According to LDA, rock-salt ScC [Fm-3m] has a density of states within about 0.4 eV of the Fermi level of 0.685 states/eV per atom. When TiC (Fm-3m) is measured, the mean surface energy is 1.19 J/m² (polycrystal). At the PBE level, a (001) slab of B1 TiC (6.5 Å film) shows a surface energy of 1.67 J/m2. According to GW (G0W0 from PBE), Ga4Al2P3Sb3 [Cm] has a computed band gap of 0.72 eV. According to PBEsol, Bi2SeS2 [Pnma] (remark: doubtful: the cell and its end members may not have kept one structure) has an energy of mixing from Bi2Se3 and Bi2S3 in the Pnma structure of 0.475 meV/atom. In the lab, InSb (F-43m) shows a band gap of 0.18 eV (cubic, 300 K). At the B3PW91 level, zinc blende InSb [F-43m] (remark: doubtful: the run may have ended in a false, metastable or unconverged electronic or spin state) shows a computed band gap of 0.00 eV. In experiments on undoped ZrO2 (phase not stated), the band gap is 5.8 eV (indirect). According to HSE06@PBE, N substituting for O in ZrO2 [P-3m1] (8.33% N) has a computed widest gap near the Fermi level of 2.630 eV, a computed gap between filled and empty levels of 1.988 eV, a net spin moment of the cell of 1 μB and a largest spin moment on one atom of 0.263 μB. According to PBE, WTaN2 [P-6m2] has a density of states within about 0.2 eV of the Fermi level of 0.429 states/eV per atom and a mean Fermi velocity of 5.309 10⁵ m/s. According to LDA, SnTiSSe3 [Pm] has a density of states within about 0.2 eV of the Fermi level of 0.288 states/eV per atom.